Calculated properties

- aluminum oxide (Al2O3) [C2/m, No. 12], interstitial Fe (Fe(i)) diffusion, θ-phase, q=+3, unpaired electrons: 5: hybrid DFT (HSE06) migration energy (E_m) parallel to [0 1 0] 0.55 eV
- SiC [P63mc], S migration by the vacancy mechanism, 4H, on Si's site, paired with a vacancy of Si, charge +1, unpaired electrons: 1: DFT (r2SCAN) ΔE_m for migration in the (0 0 1) plane 5.70 eV, maximum E_saddle among steps that move the dopant 1.62 eV, upper bound on the 3D migration barrier 6.33 eV
- SSbSc2 [Pnma, No. 62], Va(S) migration, path: the easiest: r2SCAN on a learned potential's paths migration energy 2.75 eV
- zirconium dioxide (ZrO2), diffusion of the F(O)-Va(O) complex, monoclinic, q=+3: RPA+ on HSE06's orbitals (remark: The guest and the vacancy have formal charges of one sign, so they may repel, and be kept together only by the definition; this method missed its lab check) ΔE_m for migration in the (1 0 0) plane 1.30 eV
- germanium (Ge), interstitial Pt (Pt(i)) diffusion, q=0: DFT (r2SCAN) E_mig for 3D diffusion 0.48 eV
- silicon (Si), interstitial H (H(i)) diffusion, q=+1: DFT (r2SCAN) barrier to long-range migration in 3D 0.48 eV
- cesium chloride (CsCl), Va(Cl) migration, CsCl-type, q=+1: DFT (r2SCAN) (remark: not checked against measurements) energy barrier of the shortest elementary jump (4.14 Å) 0.37 eV
- molybdenum disulphide (MoS2), interstitial Ru (Ru(i)) diffusion, bulk 2H, q=0: CCSD(T) embedded in RPA+ (remark: At the highest saddle the closed shell isn't the lowest electronic state; If the spin changes on the way, to 2 unpaired electrons, the barrier in r2SCAN could be as low as 0.87 eV; If the spin changes on the way, to 2 unpaired electrons, the barrier in HSE06 could be as low as 0.78 eV; The program warned of gap_may_close; The region's orbitals weren't clearly set apart from the rest in both structures, so the two regions may not be alike; The program warned of embedding_orbital_count_uncertain and gap_may_close; this method missed its lab check) ΔE_m for migration in the (0 0 1) plane 1.23 eV
- titania (TiO2), diffusion of the Al(Ti)-Va(Ti) complex, rutile, q=-5: hybrid DFT (HSE06) (remark: The guest and the vacancy have formal charges of one sign, so they may repel, and be kept together only by the definition; this method missed its lab check) barrier to long-range migration in 3D 1.54 eV
- wurtzite-stannite Cu2HgS4Si, Va(Cu) migration, ion charge: 1, path: the easiest: HSE06 on a learned potential's paths migration energy 0.76 eV
- magnesium cadmium sulfide (Mg2CdS3) [Fdd2, No. 43], interstitial Mg (Mg(i)) diffusion, ion charge: 2, path: the easiest: r2SCAN on a learned potential's paths migration energy 0.99 eV
- scandia (Sc2O3) [Ia-3, No. 206], interstitial Li (Li(i)) diffusion, bixbyite, q=+1: hybrid DFT (HSE06) E_mig for 3D diffusion 0.54 eV